First-principles data

Crystal; System; Method; Remark; Thermochemical reaction threshold ΔE(0 K) [eV]
the gas-phase ion-pair formation e⁻ + Ir(MeCp)(C2H4)2 → Ir(MeCp)(C2H4)⁻ + C2H4⁺ + e⁻; -; B2GP-PLYP-D3(BJ)//ωB97X-D3(BJ); not checked against measurements; 11.72
gas-phase dissociative ionization e⁻ + MeC≡CMe → CH3CC + CH3⁺ + 2 e⁻; parent molecule: 2-butyne; r²SCAN-D4//ωB97X-D3(BJ); -; 15.29
the gas-phase dissociative electron attachment e⁻ + Sb(SiH3)3 → Sb(SiH3)2⁻ + SiH3; -; B2GP-PLYP-D3(BJ)//ωB97X-D3(BJ); not checked against measurements; 0.57
reaction Ru(O2CH)2(g) + e⁻ → Ru(O2CH)⁺(g) + O2CH⁻(g) + e⁻; -; r²SCAN-D4//ωB97X-D3(BJ); not checked against measurements; 8.95
gas-phase dissociative electron attachment e⁻ + As(NMe2) → As + NMe2⁻; -; r²SCAN-D4//ωB97X-D3(BJ); "not checked against measurements; a ground state's spin is unsure"; 1.75
gas-phase dissociative ionization e⁻ + HfCl(OEt) → HfCl⁺ + OEt + 2 e⁻; -; PBE0-D3(BJ)//ωB97X-D3(BJ); "not checked against measurements; the spin-orbit correction may lower a closed shell slightly too much; a structure keeps a stray imaginary mode"; 12.07
the gas-phase dissociative ionization e⁻ + Ga(allyl)2 → Ga(allyl)⁺ + allyl + 2 e⁻; -; CCSD(T)//ωB97X-D3(BJ); not checked against measurements; 7.99
gas-phase electron-impact dissociative ionization e + AlH(NH2)2 → AlH(NH2)⁺ + NH2 + 2e; -; PBE0-D3(BJ)//ωB97X-D3(BJ); not checked against measurements; 11.34
the gas-phase dissociative electron attachment e⁻ + PO(OH)2 → P(OH)2⁻ (as loosely held pieces) + O; -; B2GP-PLYP-D3(BJ)//ωB97X-D3(BJ); "not checked against measurements; a ground state's spin is unsure"; 4.70
dissociative attachment process e + VOCl2 → Cl⁻ + VOCl in the gas phase; -; B2GP-PLYP-D3(BJ)//ωB97X-D3(BJ); not checked against measurements; 0.76
dissociative attachment process e + AsF2Br → F + AsFBr⁻ in the gas phase; -; ωB97M-V//ωB97X-D3(BJ); "not checked against measurements; a ground state's spin is unsure"; 3.11
reaction VCl3(NCO)(g) + e⁻ → VCl3(g) + NCO⁻(g); -; B2GP-PLYP-D3(BJ)//ωB97X-D3(BJ); not checked against measurements; 0.03
reaction CF3OO(g) + e⁻ → CF3⁺(g) + O2⁻(g) + e⁻; parent molecule: trifluoromethylperoxyl radical; ωB97M-V//ωB97X-D3(BJ); not checked against measurements; 10.24
gas-phase dissociative ionization e⁻ + In(allyl)2 → In(allyl) + allyl⁺ + 2 e⁻; -; PBE0-D3(BJ)//ωB97X-D3(BJ); "not checked against measurements; a structure keeps a stray imaginary mode"; 8.49
gas-phase dissociative electron attachment e⁻ + AlMe(NEtMe) → AlMe + NEtMe⁻; -; ωB97M-V//ωB97X-D3(BJ); not checked against measurements; 1.61
gas-phase dissociative ionization e⁻ + GaMe2(SiCl3) → GaMe(SiCl3) + CH3⁺ + 2 e⁻; -; PBE0-D3(BJ)//ωB97X-D3(BJ); not checked against measurements; 13.06
gas-phase electron-impact dissociative ionization e + Pd(OH)2 → Pd(OH)⁺ + OH + 2e; -; ωB97M-V//ωB97X-D3(BJ); not checked against measurements; 11.28
gas-phase dissociative electron attachment e⁻ + Zr(OMe)3 → Zr(OMe)2⁻ + OCH3; -; PBE0-D3(BJ)//ωB97X-D3(BJ); not checked against measurements; 4.46
the gas-phase dissociative ionization e⁻ + ZrCpMe3 → ZrMe3⁺ + Cp + 2 e⁻; -; r²SCAN-D4//ωB97X-D3(BJ); not checked against measurements; 10.47
gas-phase dissociative electron attachment e⁻ + SeEtF → SeEt + F⁻; -; r²SCAN-D4//ωB97X-D3(BJ); not checked against measurements; 0.19
gas-phase ion-pair formation e⁻ + GeH2(iBu) → GeH2⁻ + iBu⁺ (rearranged) + e⁻; -; CCSD(T)//ωB97X-D3(BJ); not checked against measurements; 7.60
gas-phase dipolar dissociation e⁻ + AlH3(CO) → AlH3⁻ + CO⁺ + e⁻; -; B2GP-PLYP-D3(BJ)//ωB97X-D3(BJ); not checked against measurements; 14.17
dissociative attachment process e + Ge(SiCl3)Cl3 → Cl⁻ + Ge(SiCl3)Cl2 in the gas phase; -; ωB97M-V//ωB97X-D3(BJ); not checked against measurements; 0.24
gas-phase dissociative ionization e⁻ + Cu(NMe2) → Cu⁺ + NMe2 + 2 e⁻; -; ωB97M-V//ωB97X-D3(BJ); not checked against measurements; 9.56
gas-phase dissociative ionization e⁻ + Zn(allyl)Cl → ZnCl⁺ + allyl + 2 e⁻; -; r²SCAN-D4//ωB97X-D3(BJ); not checked against measurements; 11.37
the gas-phase dissociative electron attachment e⁻ + IrCp(CO)(OH2) → IrCp(OH2)⁻ (as loosely held pieces) + CO; -; r²SCAN-D4//ωB97X-D3(BJ); not checked against measurements; 2.35
gas-phase dissociative ionization e⁻ + Al(NEt2)2 → Al(NEt2) + NEt2⁺ (rearranged) + 2 e⁻; -; ωB97M-V//ωB97X-D3(BJ); not checked against measurements; 6.87
the gas-phase dissociative ionization e⁻ + ZrCl4(AsH3) → ZrCl4⁺ + AsH3 + 2 e⁻; -; B2GP-PLYP-D3(BJ)//ωB97X-D3(BJ); not checked against measurements; 11.73
gas-phase dissociative ionization e⁻ + GeH2(NMe3) → GeH2⁺ (as loosely held pieces) + NMe3 + 2 e⁻; -; ωB97M-V//ωB97X-D3(BJ); not checked against measurements; 9.89
gas-phase ion-pair formation e⁻ + MoCp2F → MoCpF⁺ + Cp⁻ + e⁻; -; PBE0-D3(BJ)//ωB97X-D3(BJ); not checked against measurements; 8.13
the gas-phase dissociative electron attachment e⁻ + PH(NH2) → P(NH2) + H⁻; -; PBE0-D3(BJ)//ωB97X-D3(BJ); "not checked against measurements; a structure keeps a stray imaginary mode; a ground state's spin is unsure"; 2.57
gas-phase dissociative ionization e⁻ + AlMe(NEtMe) → AlMe + NEtMe⁺ (rearranged) + 2 e⁻; -; PBE0-D3(BJ)//ωB97X-D3(BJ); not checked against measurements; 7.65